Simulation summary

crystal; case; theory; remark; passivation reaction energy (negative if exothermic) exchanging atoms with rhombohedral Sb and Si (Fermi level at mid-gap of GaN) [eV]
silicon dangling bond bonded to three N with Sb substituted for the silicon atom, near the interface of Si3N4 on the polar faces of GaN; a-Si3N4/GaN(000-1) N-face, interface 2, 5.1 Å into the a-Si3N4; r²SCAN; "one site in one model; not checked against measurements"; 1.46